When the monoclinic AlGd2Ge2(100) surface [C2/c, monoclinic] (top layer Gd, then Ge) is calculated with r2SCAN, the work function is 3.35 eV.
When a Mg_Cu center in monoclinic GaCuTeS [Cc, monoclinic] is calculated with r2SCAN with HSE06 band edges (remark: further charges may be stable), the transition level above valence band (+1/-1) is 1.59 eV and the transition level below conduction band (+1/-1) is 0.03 eV.
When a V_As^× center in monoclinic ordered BeGeAs1.5P0.5 [C2, monoclinic] (4c position, (x, y, z) = (0.25, 0.24, 0.22), arsenic-rich environment) is calculated with r2SCAN, the formation energy is 2.64 eV.
We ran r2SCAN with HSE06 band edges on a H_i center in wurtzite ZnSe [P63mc, hexagonal] (defect formation energy minimized over growth conditions) and found that its formation energy with Fermi level at valence band top (charge +1) is 0.89 eV and its formation energy with Fermi level at valence band top (charge -1) is 3.98 eV.
When a dilute Co solute in TiB [Pnma] is calculated with r2SCAN (remark: it replaces B; with a chemical potential of -1.79 eV for the replaced atom), the heat of solution from its element is 1.04 eV.
We ran r2SCAN with HSE06 band edges on a Ho_Sr center in monoclinic WSr3O6 [P21/c, monoclinic] (at (0, 0, 0), Wyckoff 2a) (remark: further charges may be stable) and found that its emission width at 300 K (hole capture at charge 0) is 0.65 eV.
We ran r2SCAN+U on the monoclinic FeO(111) surface [C2/c, monoclinic] (top layer O, then 2 Fe) and found that its moment within spheres of topmost atoms (Fe) is 3.31 μB.
We ran HSE06 on a vacancy of Si next to interstitial H in ZrSiO4 [I41/amd] (remark: the host may rearrange around v_Si–H_i(+1); shallow levels aren't counted) and found that its highest stable charge is 1 e.